Simulation summary

GW (G0W0@PBEsol) gives Cd₂HgF₆ (P3̄m1, No. 164) a calculated Eg (direct) of 3.988 eV.